Compound & System & Theory & Remark & Result \\
\hline
H2O adsorbed on GaN(0001), with OH on three in four of the top Ga atoms and H2O on the rest & coverage 0.95 per nm², intact & RPA+rSE@PBEsol//r²SCAN+rVV10 & not checked against measurements; the slab has an unscreened polarization field; the surface is metastable, as it has a lower form; a bond of the surface opens & adsorption energy (negative if bound) -0.71 eV \\
polar orthorhombic (Pca21) Hf0.5Zr0.5O2 with Ce on 6.25% of the cation sites & (111) film at -2% biaxial strain, one quasi-random Hf15Zr15Ce2O64 cell, lowest unconstrained path found for polarization reversal in 32 formula units & r²SCAN+rVV10 & - & transition-state volume per cation 33.91 Å^3; theoretical bandgap (at the transition state) 2.5 eV \\